Simulation summary

MnNb₃S₆ [P3m1] was studied in r2SCAN+rVV10, where its maximum local moment m_max equals 4.05 μ_B, its net magnetization equals 0.05 T, its absolute spin polarisation at the Fermi level equals 56 % and its energy change from FM to the most stable non-FM ordering equals -29 meV per magnetic atom.